Compound & Space group & Method & Remark & Result \\
\hline
Ni$_{4}$YSi (110) surface & Cmmm & DFT-r2SCAN & on the Ni side of (110), next to Ni & barrier to splitting adsorbed H2 in r2SCAN 0.05 eV; energy of H2's fragments side by side in r2SCAN -0.70 eV; transition-state energy for splitting H2 in r2SCAN -0.24 eV \\
Ag$_{3}$SbO$_{4}$ (001) surface & P4$_{1}$22 & DFT-r2SCAN & - & surface energy 0.72 J/m² \\